With MACE-MPA-0 (machine-learned potential), we obtain for GeO5Sc2 (Cmc2_1) (on the lattice of Sc2SiO5) a lowest optical phonon at the zone centre (negative if imaginary) of 30.36 cm⁻¹.
Calculations on LiSc2TaO6 (R3) with QSGW yield a computed smallest direct gap of 7.726 eV.
Calculations on AlSb (P6_3/mmc) with r²SCAN yield a density of 5.288 g/cm³, a mean distance to the nearest neighbour of 2.862 Å, a lattice constant a of 4.138 Å, a lattice constant c of 6.299 Å and a shortest distance from Al to another atom of 2.862 Å. In the lab, AlSb (F-43m) shows a density of 4218 kg/m³, or 4.218 g/cm³ (298 K).
With PBEsol, we obtain for β-NaFeO2-type GeN2Zn (-1% uniaxial strain along [100]) an energy relative to the unstrained cell of 0.930 meV/atom and a uniaxial stress, positive in tension of -2.624 GPa.
With PBEsol, we obtain for ordered GaAs0.5P0.25Sb0.25 (I-4) a bulk modulus of 67 GPa.
With r²SCAN, we obtain for C4Mo2TaV (R-3m) a density of 9.599 g/cm³, a mean distance to the nearest neighbour of 2.159 Å, a lattice constant a of 3.072 Å, a lattice constant c of 29.96 Å and a mean distance from the Mo site to its 6 nearest neighbours of 2.187 Å.
Calculations on Ca4Ni (Pm-3m) with HISS yield a volume of 36 Å³/atom.
With r²SCAN, we obtain for As2Ge2ScZr (P4mm) a bulk modulus of 95 GPa.